{"compound": "gas-phase dissociation YPhCl2 → YPhCl + Cl", "method": "CCSD(T)//ωB97X-D3(BJ)", "remark": "not checked against measurements", "0 K bond dissociation energy [eV]": 5.35}
{"compound": "zinc-blende AlAs", "space_group": "F-43m", "system": "Si on Al's site next to a vacancy of Al, in its lowest form at each charge", "method": "HSE06", "remark": "not checked against measurements", "hydrostatic strain-induced shift in formation energy for charge state q = -1 at ΔV/V = -1.5%, with E_F at the valence band maximum [meV]": -118, "hydrostatic strain-induced shift in formation energy for charge state q = -1 at ΔV/V = +1.5%, with E_F at the valence band maximum [meV]": 95, "change in defect formation energy at +2% biaxial strain in the (001) plane, most favorable orientation, charge state -1, Fermi level at the VBM [meV]": -52, "change in defect formation energy at -1% strain under uniaxial stress along [110] for charge state -1, most favorable orientation, Fermi level at the VBM [meV]": -134, "change in defect formation energy at +1% strain under uniaxial stress along [110] for charge state -1, most favorable orientation, Fermi level at the VBM [meV]": -27}
{"compound": "complex between the products MoH2(O)2 and HBr of the gas-phase MoH(O)2Br + H2 protolysis", "system": "singlet", "method": "PBE0-D3(BJ)//ωB97X-D3(BJ)", "remark": "not checked against measurements", "H_rel (298 K, separated reactants as zero) [kJ mol⁻¹]": 105.1}
{"compound": "HfZrO4", "space_group": "Pc", "system": "Al on Zr's site next to N on O's site, polar orthorhombic phase, Hf and Zr in alternate (001) planes, charge +1, spin 1/2, on the O site with 1 Hf and 2 Zr at a mean 2.11 Å, about C1 symmetry, nucleus: O with 2 Hf at 2.03 to 2.13 Å and 1 Zr at 2.11 Å, 2.61 Å from the atom with the most spin", "method": "DD-PBE0 on HSE06 geometries", "¹⁷O Fermi contact term [MHz]": -8.07, "electron–nuclear dipolar coupling constant T for ¹⁷O (A∥ = A_iso + 2T) [MHz]": -4.94, "¹⁷O C_Q [MHz]": 1.64, "site spin magnetisation (Voronoi-cell integration) [electrons]": 0.028}
{"compound": "corundum (alumina)", "system": "zinc–carbon defect pair (Zn(Al)–C(O)), in its lowest form at each charge", "method": "HSE06", "remark": "not checked against measurements", "relaxation volume at charge -1, Fermi level at the top of the valence band [Å³]": 10.8, "relaxation volume of the defect with charge -1, electron chemical potential at the CBM [Å³]": 2.5}
{"compound": "In dangling bond (backed by two As and one O) with added OH near the interface of Al2O3 on In-terminated InAs(001)", "system": "0.5 Å into the InAs from interface 2, the lower cation-terminated (001) face of InAs against Al2O3", "method": "HISS", "remark": "one site in one model; a nearby site is lower; a lower state of another sort isn't counted; the site was built around H, so may be tight; a lower structure may be missing; the passivant also bonds to other atoms; not checked against measurements", "OH removal energy to a free OH radical with E_F at the InAs valence-band maximum [eV]": 3.05, "energy released on binding a free OH radical, Fermi level at the middle of the InAs band gap [eV]": 3.32, "OH dissociation energy to the free OH radical, Fermi level at the conduction-band edge of InAs [eV]": 3.60}
{"compound": "non-crystalline In–Ga–Zn oxide with [In]:[Ga]:[Zn] = 3:2:1", "system": "In atom (bonded to 5 O; 3.56 Å from the defect) at interstitial H (charge -1; as a hydroxyl; nearest metals Ga at 2.4 Å, In at 2.5 Å, In at 2.8 Å, In at 3.0 Å and In at 3.6 Å)", "method": "HSE06 on r2SCAN geometries", "remark": "such values missed their lab check, which had only other elements; a learned potential made the glass; it may ionize in a larger cell; metals trap two of the electrons, and in HSE06 such forms are almost never as stable as charge +1", "C_Q (e²qQ/h) of ¹¹⁵In [MHz]": -223}
{"compound": "hydroxyl-covered wurtzite-type ZnO(0001) bearing 5.6 bridge-bonded OH groups per square nanometer", "system": "surface Zn atom (bonded to 4 O; 1.1 Å below the adsorbate-free surface's top heavy atom) beside the adsorbed product of the step OH* + tBuOH → OtBu* + H2O, coverage 0.92 per nm²", "method": "r2SCAN ΔSCF on r2SCAN+rVV10 geometries", "remark": "the slab has an unscreened polarization field; the slab's own field lowers the top's lines by roughly 0.2 eV against the substrate's; the product may have lower forms", "XPS chemical shift of Zn 2p3/2 from the substrate component [eV]": 0.47, "initial-state contribution to the Zn 2p3/2 core-level shift relative to the substrate peak [eV]": 0.18}
{"compound": "CuAu-I ordered InGaAs2", "space_group": "P-4m2", "system": "Ni on Ga's site, an ordered alloy, in its lowest form at each charge", "method": "HSE06", "remark": "not checked against measurements", "algebraically smallest eigenvalue of P_ij, the elastic dipole tensor, in the -1 charge state with E_F at the valence-band edge (positive if the crystal expands) [eV]": -4.1, "intermediate principal double-force moment of the defect (elastic dipole, positive = expansive), charge -1, Fermi level at the top of the valence band [eV]": -1.8, "P_max(q = -1, E_F = E_VBM), largest eigenvalue of the elastic dipole tensor (positive = expansion) [eV]": 0.0}
{"compound": "reaction SiH3Cl* → SiH3* + Cl* on Si-terminated NiSi2(111) precovered with 9.5 Cl per nm²", "system": "1.15 nm² cell", "method": "harmonic transition-state theory on rev-vdW-DF2", "remark": "this method missed its lab check on clean surfaces' barriers; the surface itself rearranges; the layer rearranges into a higher form than its reference, and a lower one may exist", "200 °C forward rate constant, log10(k/s⁻¹)": -20.8, "300 °C forward rate constant, log10(k/s⁻¹)": -15.3, "400 °C forward rate constant, log10(k/s⁻¹)": -11.5, "log10 of the reverse reaction rate per site in s⁻¹ at unit coverages and 300 °C": -2.3, "base-10 logarithm of the reaction probability per incident gas molecule at 300 °C, if not blocked by the layer": -28.1}
{"compound": "clean Al(111)", "system": "ordered monolayer of the sulfonic acid C12H26O3S (R-SO3H → RSO3* + ½ H2, R = dodecyl), 4.15 molecules per nm², 2 per cell", "method": "BEEF-vdW on rev-vdW-DF2 geometries", "remark": "this kind of calculation missed its lab check; such changes were mostly too negative; a thicker slab binds a little more weakly", "coating-induced work function change [eV]": -0.98}
{"compound": "iPrOH adsorbed on Ge(100)-(2×1), with one OH and one H on each dimer, and every OH on the same side of the row", "system": "coverage 0.78 per nm², intact", "method": "ωB97M-V//r2SCAN+rVV10", "remark": "not checked against measurements", "E_ads (negative for stable adsorption) [eV]": -0.82}
{"compound": "Ga vacancy with added 2 H near the interface of Al2O3 on As-terminated In0.5Ga0.5As(001)", "system": "5.4 Å into the In0.5Ga0.5As from interface 1, the upper As-terminated (001) face of In0.5Ga0.5As against Al2O3", "method": "HISS", "remark": "one site in one model; a metastable level in HSE06; the same calculation in HSE06 missed its lab check", "thermodynamic charge transition level ε(+1/0) referenced to the In0.5Ga0.5As valence band maximum [eV]": 0.12, "thermodynamic charge transition level ε(0/-1) referenced to the In0.5Ga0.5As valence band maximum [eV]": 0.17}
{"compound": "free-standing (100) nanosheet of β-Ga2O3 (C2/m) containing 6 layers of cations", "system": "indexed on a 12.2 × 3.0 × 5.8 Å cell, 2×1 cell, bare, doped with 1 Sn for Ga and 1 N for O per 35 Å² cell, dopants in the outermost cation layer", "method": "one-shot HSE06 on r2SCAN+rVV10 orbitals and geometries", "remark": "the same calculation in r2SCAN+rVV10 missed its lab check", "segregation energy from the film's middle (negative if favorable) [eV per Sn]": 0.169}
{"compound": "non-crystalline In–Ga–Zn oxide with [In]:[Ga]:[Zn] = 1:1:2", "system": "O atom (bonded to 2 In and 1 Zn at 1.93 to 2.07 Å), defect-free, quenched sample 7", "method": "r2SCAN", "remark": "such values missed their lab check; a learned potential made the glass", "¹⁷O QCC (C_Q) [MHz]": 3.67, "EFG asymmetry parameter η": 0.29}
{"compound": "the gas-phase protolysis Si(CH3)(NH2)3 + NH3 → Si(NH2)4 + CH4", "method": "ωB97M-V//ωB97X-D3(BJ)", "remark": "this method missed its lab check on activation energies", "activation enthalpy ΔH‡ at 298 K for the singlet pathway from isolated reactants [kJ mol⁻¹]": 174.8}
{"compound": "interstitial H at the Σ5 (310)[001] symmetric tilt grain boundary in fcc Cu", "system": "one H atom per 0.20 nm² of boundary, pulled along its normal at 0 K with the lateral lattice held, 40-site bicrystal 3.6 Å across at its narrowest with boundaries 12 Å apart", "method": "RPBE", "remark": "not checked against measurements; usually a few % past an instability", "maximum normal stress in a first-principles tensile test [GPa]": 11.2}
{"compound": "the aqueous cleavage of the Si-O bond of Si(OSiH3)(OH)2-OSiH3 (a cluster model of SiO2) by water", "system": "no further explicit waters, etchant at 1 mol/L, associative path", "method": "B3LYP-D4/C-PCM", "remark": "this method missed its lab check", "ΔG at 25 °C from the lower to the upper of the two points defining the ωB97M-V barrier [kJ mol⁻¹]": 156.9}
{"compound": "dimolybdenum carbide (Mo2C)", "space_group": "#60", "system": "sulfur hopping between interstitial positions, at rest S takes a site of C and pushes that atom out", "method": "PBEsol on rescaled r2SCAN geometries", "remark": "not checked against measurements; the lowest interstitial has a host atom off its site, which may take a high barrier to reach; in the undisturbed crystal it would dissolve less, bind to vacancies more strongly and perhaps move faster; reaching this path from the most stable site may cost more", "migration barrier for 3D diffusion without ZPE correction [eV]": 2.70, "E_m for 3D diffusion (incl. r2SCAN ZPE) [eV]": 2.70}
{"compound": "zinc blende ZnTe", "system": "germanium substitutional on zinc, net spin 0 μB at charge +2 and 1 μB at charge +1", "method": "HSE06", "remark": "such values missed their lab check", "FWHM at 0 K of the luminescence from electron capture by a centre of charge +2 [eV]": 0.18, "spectral width of the emission at T = 0 K (h⁺ capture, initial q = +1) [eV]": 0.16}
{"compound": "β-Ga2O3", "space_group": "C2/m", "system": "Be on Ga's site next to In on Ga's site, charge 0, spin 1/2, on the Ga site with 4 O at a mean 1.84 Å and the Ga site with 6 O at a mean 2.00 Å, about C1 symmetry, nucleus: O with 1 Be at 1.84 Å, 1 Ga at 2.10 Å and 1 In at 2.22 Å, with the most spin", "method": "HSE06", "¹⁷O principal hyperfine coupling constant (smallest in magnitude) [MHz]": 79.5, "intermediate-magnitude principal value of the ¹⁷O hyperfine tensor [MHz]": 80.2, "principal component of A(¹⁷O) with the largest absolute value [MHz]": -311, "core-polarisation term of the isotropic ¹⁷O HFCC [MHz]": 112}
{"compound": "amorphous In-Ga-O with In:Ga = 1:2", "system": "O atom (bonded to 3 Ga; 2.86 Å from the defect) at an O vacancy (charge +2; the missing O was bonded to 3 Ga; nearest metals Ga at 1.9 Å, Ga at 2.1 Å, Ga at 2.4 Å, Ga at 3.1 Å and In at 3.3 Å)", "method": "LAK on r2SCAN geometries", "remark": "such values missed their lab check; a learned potential made the glass", "¹⁷O QCC (C_Q) [MHz]": 5.57}
{"compound": "amorphous Ga-Zn-O with Ga:Zn = 1:1", "system": "O atom (bonded to 1 Ga and 3 Zn; to 1 Ga and 2 Zn without the defect; 2.97 Å from the defect) at interstitial H (charge -1; as a hydroxyl; nearest metals Zn at 2.4 Å, Zn at 2.4 Å, Zn at 2.6 Å, Zn at 2.7 Å and Zn at 3.2 Å)", "method": "LAK on r2SCAN geometries", "remark": "such values missed their lab check; a learned potential made the glass; metals trap two of the electrons; includes a lasting rearrangement of the glass", "¹⁷O QCC (C_Q) [MHz]": -1.94}
{"compound": "reaction Ru(cyclo[CCHCHCHCH])* → Ru* + cyclo[CCHCHCHCH]* on Ru/Si-terminated CsCl-type RuSi(110) precovered with 14.4 Si per nm²", "system": "0.97 nm² cell", "method": "harmonic transition-state theory on RPBE//rev-vdW-DF2", "remark": "the surface itself rearranges; the layer rearranges into a higher form than its reference, and a lower one may exist; only an estimate, as no saddle converged", "log10 of the reverse reaction rate per site in s⁻¹ at unit coverages and 300 °C": -1.3}